Simulation summary

bare monoclinic-phase ZrO2 (-111) substrate, surface Zr atom (bonded to 6 O, and to N of the adsorbate; 0.9 Å below the adsorbate-free surface's top heavy atom; one of 2 alike) beside intact adsorbed SiH(NMe2)3, coverage = 0.75/nm2 by r2SCAN ΔSCF on r2SCAN+rVV10 geometries (remark: its lab check passed, but had no case like this; less sure for a transition metal in a compound) → initial-state component of the Zr 3d5/2 binding energy shift with respect to the substrate line -0.20 eV